Computed values

F-terminated amorphous Al2O3 (7.2 F nm⁻²), F atom (bonded to 3 Al of the surface) of reacted HF (split into F (on Al) and H (on O)), at a coverage of 0.90/nm² by r²SCAN on r²SCAN+rVV10 geometries (remark: one small patch, and a learned potential made the glass; the surface is metastable, as it has a lower form; other products may be lower) → ground-state partial charge on F from Bader analysis -0.91 e, atoms-in-molecules (AIM) charge on F with the core vacancy present and its charge counted -0.11 e, adsorbate's uptake of Bader electrons in response to core ionisation (overstates the charge transfer) 0.19
baddeleyite-type hafnium oxide, substitutional fluorine on the oxygen site complexed with hydrogen in an interstitial position (F_O–H_i), charge 0, on the O site with 3 Hf at 2.04 to 2.14 Å, atom: F with 3 Hf at 2.15 to 2.28 Å and 5 O at 2.52 to 2.64 Å, part of the defect by r2SCAN → ground-state q_Bader(F) -0.79 e
one additional F atom incorporated in an amorphous Ru50Ta50 matrix, single cell, lowest-energy site, Ta neighbors at 2.12, 2.17, 2.21 and 2.23 Å by r2SCAN (remark: a learned potential made the glass) → F Bader charge -0.85 e, approximate partial volume of F 8.4 Å^3, maximum host-atom displacement d_max (found for tantalum) 0.50 Å
hafnon (hafnium silicate), substitutional fluorine on the oxygen site complexed with hydrogen in an interstitial position (F_O–H_i), charge 0, atom: F with 1 Si at 2.10 Å, 2 Hf at 2.17 to 2.25 Å and 6 O at 2.35 to 2.72 Å, part of the defect by r2SCAN → ground-state q_Bader(F) -0.81 e